First-principles data

[r²SCAN] γ-Ca2SiO4 [Pnma]: average Ca vibrational frequency ωav = 230 cm^-1, average Si vibrational frequency ωav = 581 cm^-1, average O vibrational frequency ωav = 466 cm^-1
[r²SCAN] paracelsian-type Ga2SrSi2O8: average Sr vibrational frequency ωav = 122 cm^-1, average Ga vibrational frequency ωav = 256 cm^-1, average Si vibrational frequency ωav = 595 cm^-1, average O vibrational frequency ωav = 504 cm^-1